DFT results

LDA predicts that a perovskite cell of 8 BaTiO3 units with co-substitution of 1 Ba by La and 1 Ti by Sc (single SQS, zero stress, space group R3m, pseudocubic axes a ≤ b ≤ c) (remark: the same calculation in PBEsol on the r2SCAN+rVV10 structure missed its lab check) has an electronic contribution to the permittivity along a of 6.04, a bb component of the electronic dielectric tensor of 6.04 and a high-frequency dielectric constant along c of 6.04.
PBEsol gives the 8-formula-unit SrTiO3 perovskite supercell with 4 Ba substituted for Sr (one quasi-random cell, (111) film at -2% biaxial strain, space group Cc, pseudocubic axes a ≤ b ≤ c) (remark: the same calculation in PBEsol on the r2SCAN+rVV10 structure missed its lab check; for one orientation of the dopants) an electronic contribution to the permittivity along a of 6.29, a bb component of the electronic dielectric tensor of 6.29 and a high-frequency dielectric constant along c of 6.29.